Simulation summary

[WC] ordered In0.5Al0.5As0.5Sb0.5 (R3m), Ga incorporated on the Al sublattice, 1 in 7 (remark: doubtful: it includes the strain energy of another functional's geometry): substitution energy = 0.27 eV
[DFT-PBE] WNb2CN2 (Amm2), (010) surface plane, 4.4 Å film (remark: doubtful: it includes the strain energy of another functional's geometry): surface energy = 2.96 J/m2